DFT results

formula; system; functional; remark; O-Sc separation at the saddle point (bond formed in the reaction) [Å]; Sn-F separation at the saddle point (bond formed in the reaction) [Å]; r‡(Sn-O), shorter of two cleaved bonds [Å]; Sn-O interatomic distance at the saddle point, longer of two bonds the reaction breaks [Å]; lower bound on the imaginary frequency of the transition state [1/cm]
ScF3(100), fivefold site; ligand transfer F* + Sn(acac)2 → acac* + SnF(acac), which hands acac to a top Sc atom (originally bonded to 5 F), 1.62 nm^2 surface supercell; r2SCAN+rVV10; the saddle covers only a later part of the step; 2.03; 2.12; 2.54; 4.71; 42